First-principles data

TiPtS₃Te (P3m1) | r²SCAN-L | calculated band gap: 0.00 eV
GaAlN₂ (Pmmn), +3% [010]/[001] shear strain | OFR2 | energy relative to the unstrained cell: 6.461 meV/atom | shear stress: 7.777 GPa
Sc₆Sn₂O (Fm-3m) | mBEEF | volume: 20.0 Å³/atom
RbTe (Pbam) | SCAN+rVV10 | formation energy: -0.99 eV/atom